Compound & Symmetry & Case & Method & Remark & Result \\
\hline
hydroxylated monoclinic HfO2(-111), with 2.3 terminal OH and 2.3 bridging OH per nm² & - & reaction O-H* + GeCl4 → O-GeCl3* + HCl (first ligand exchange), 1.31 nm² cell & transition-state theory on r2SCAN+rVV10 & this method missed its lab check on barriers; other bonds change too; the products lie above the transition state; the saddle may be that of another motion & common logarithm of the barrier-crossing rate constant in s⁻¹, starting from an intermediate, T = 100 °C -0.1; common logarithm of the barrier-crossing rate constant in s⁻¹, starting from an intermediate, T = 200 °C 2.8; common logarithm of the barrier-crossing rate constant in s⁻¹, starting from an intermediate, T = 300 °C 4.7; common logarithm of the barrier-crossing rate constant in s⁻¹, starting from an intermediate, T = 400 °C 6.0 \\
OH-terminated SiO$_{2}$(101) (α-cristobalite, single silanols, 4.9 OH nm⁻²) & - & etch step (*O)3Si(CH3) + Cl(g) → (*O)3Si(CH2•) + HCl(g) (Cl• taking H), simulation box with 1.63 nm² in-plane area & rev-vdW-DF2//r2SCAN+rVV10 & not checked against measurements; the product is barely a minimum; without the halogen atom's spin-orbit coupling & reaction energy ΔE$_{r}$ (free reactants to adsorbed products, desorption excluded) -0.31 eV \\
bare C54-TiSi2(001) & - & C atom (in C3CoO3; bonded to O and Co, and to Ti of the surface; one of 2 alike) of reacted Co(CO)3(NO) (split into C3CoO3 (on Si and Ti), N (on Si and Ti) and O (on Si and Ti)), coverage 0.64 per nm² & r2SCAN ΔSCF on r2SCAN+rVV10 geometries & its lab check passed, but had no case like this; the thin slab distorts; the surface is metastable, as it has a lower form; other products may be lower & E$_{B}$(C 1s) (E$_{F}$ = 0, calibrated to one experimental line) 286.22 eV \\
the reaction MoO2I2* → MoO2I* + I* on Mo(321) precovered with 12.6 NH per nm² & - & 1.11 nm² cell & RPBE//rev-vdW-DF2 & - & transition-state level on the energy profile, with the gas-phase reactant as zero -1.85 eV; change in transition-state energy from the clean surface, with both energies relative to the gas 2.81 eV \\
monoclinic zirconium oxide & P2$_{1}$/c & pair made of Hf at the Zr position and N at the O position, charge +2, at a 3-fold site of O, C1 symmetry, atom: the defect's N, with 1 O, 1 Zr and 1 Hf as neighbours & r²SCAN & - & single-atom spring constant k$_{max}$ along the stiffest direction with all other atoms clamped 30.6 eV/Å²; on-site force constant along the intermediate principal axis (all other atoms fixed) 17.0 eV/Å²; smallest eigenvalue of the on-site force-constant matrix with all other atoms held fixed 5.66 eV/Å² \\
the reaction RuCl2(CO)3* → RuCl(CO)3* + Cl* on Ru(0001) precovered with 7.9 O per nm² & - & 1.02 nm² cell & harmonic transition-state theory on optB88-vdW//rev-vdW-DF2 & the same calculation in rev-vdW-DF2 missed its lab check on clean surfaces' barriers; the barrier may be too high, as the path starts above the reactants' lowest state; may be too fast, as any rise to the separated fragments isn't counted & base-10 logarithm of the forward reaction rate constant in s⁻¹ at 200 °C 5.2; base-10 logarithm of the forward reaction rate constant in s⁻¹ at 300 °C 6.5; base-10 logarithm of the forward reaction rate constant in s⁻¹ at 400 °C 7.3; log10(s$_{r}$) at 300 °C, with s$_{r}$ the reactive sticking coefficient without blocking by the layer 0.0 \\
metallic rhodium (Rh) & Fm$\bar{3}$m & (211) cleavage, split where the atomic layer spacing is 0.78 Å & r²SCAN & not checked against measurements; r2SCAN probably overstates the clean faces' magnetism & Griffith work of fracture after relaxation in a 1×1 in-plane cell (both fracture surfaces together) 5.22 J/m^2; rigid decohesion energy (sum over both surfaces, no relaxation) 5.36 J/m^2; maximum traction under rigid separation 33.3 GPa; displacement jump at peak traction 0.51 Å; rigid decohesion energy per bond crossing the cleavage plane 0.59 eV \\
β-Ga2O3 & C2/m & Fe on Ga's site next to In on Ga's site, charge +1, spin 2, on the Ga site with 6 O at a mean 2.00 Å and the Ga site with 6 O at a mean 2.00 Å, about C1 symmetry & DD-PBE0 on HSE06 geometries & the ground state is unsure & total spin population on the Fe atoms 3.67 electrons; total spin population on the Ga atoms 0.04 electrons; total spin population on the In atoms 0.00 electrons; total spin population on the O atoms 0.29 electrons \\